Simulation summary

[rev-vdW-DF2] CH3CH2O adsorbed on Rh(111) precovered with 1.9 acac per nm², 1.57 nm² cell, acac: acetylacetonate: shortest O-Rh distance (adsorbate O, surface Rh) = 2.13 Å, d_C–H of the adsorbed species = 1.10 Å, r(C–C) within the adsorbate = 1.51 Å, d_C–O of the adsorbed species = 1.44 Å